Simulation summary

At the optB88-vdW//rev-vdW-DF2 level, CH3OH adsorbed on Rh(111) precovered with 2.5 Me-amd per nm² (1.57 nm² cell, Me-amd: N,N'-dimethylacetamidinate) (remark: the same calculation in rev-vdW-DF2 missed its lab check on clean surfaces; the clean surface's cell may differ in width; it binds differently on the clean surface) shows a change in adsorption energy relative to the clean surface (positive = weaker binding) of -0.15 eV.

According to HSE06 ΔSCF on r²SCAN+rVV10 geometries, an O atom (in C4H10O2Si; bonded to C and Si; accepting an H bond from O; one of 2 alike) of the adsorbed product of the step O-H* + O-Si(OEt)3* → (O)2Si(OEt)2* + EtOH (earlier: Si(OEt)4 binds at O-H and loses OEt as EtOH) on hydroxylated α-Al2O3(0001) (15.3 bridging OH/nm²) (adsorbed at a surface density of 0.73 × 10¹⁴ per cm²) (remark: not checked against measurements; the product may have lower forms) has an O 1s core-level shift (CLS) referenced to O bonded to C and Si in gas-phase tetraethoxysilane of -0.93 eV.

At the HSE06 ΔSCF on r²SCAN+rVV10 geometries level, a C atom (in C8H18N2Ni; bonded to 3 H and C; C-C 1.50 Å) of the adsorbed product of the step Si-H* + Ni(iPr-amd)2 → Si-Ni(iPr-amd)* + HiPr-amd (iPr-amd = N,N'-diisopropylacetamidinato) on Si(100)-(2×1), with one H on each dimer atom (coverage 0.85 per nm²) (remark: not checked against measurements; the product may have lower forms) shows a C 1s core-level shift with respect to C bound to 4 H atoms in gaseous CH4 of -0.31 eV.

According to rev-vdW-DF2, an ordered monolayer of the alcohol C8H18O (R-OH → RO* + ½ H2, R = octyl) on clean Ta(110) (remark: not checked against measurements; a small difference, which magnifies errors) has a ΔE per added molecule (3.72 → 4.35 molecules/nm², ΔE < 0 favorable) of -2.7 eV and a ΔE per added molecule (4.35 → 5.21 molecules/nm², ΔE < 0 favorable) of -2.0 eV.